DFT results

At the r2SCAN level, Ti2PdCu2 [Immm] (no spin) shows a volume of 14.0 Å³ per atom.

According to r2SCAN+rVV10, Al2 C1 Lu6 [Fm-3m, cubic] has a volume of 22.4 Å³ per atom.

According to HSE06+D3, CdIn2Te2Se2 [C2] has a volume of 30.6 Å³ per atom.

According to r2SCAN, Br1 Gd1 Te1 [Pmmn, orthorhombic] has a volume of 37.2 Å³ per atom.